a shorted capacitor of tetragonal (P4mm) PbTiO3 (001) between SrO-ended SrRuO3(001) electrodes, 17 cation planes thick, ending in TiO2, at -3% biaxial strain, cubic perovskite SrRuO3 strained to fit the film, abrupt single-domain model, at the interface that the polarization points away from by r²SCAN+rVV10 (remark: not checked against measurements) → 2D density of Ti(film)···Sr(electrode) close contacts 28.3 per nm², shortest Ti(film)–Sr(electrode) distance 3.39 Å, mean interfacial bond length between film Ti and electrode Sr 3.39 Å